First-principles data

1. HfZrSnS$_6$ [Cm, #8], (001)-plane biaxial strain: +2%: GW (G0W0@r2SCAN) calculated band gap E$_g$ 1.53 eV
2. MgCd$_4$SeTe$_4$ [Imm2, #44]: GGA-PBEsol lowest zone-centre optic mode frequency (negative when imaginary) 29.40 cm⁻¹